First-principles data

Formula	Space group	Functional	Calculated minimum vertical gap between the valence and conduction bands [eV]
Ca2YInSe4	Cmmm	HSE06 hybrid DFT	1.71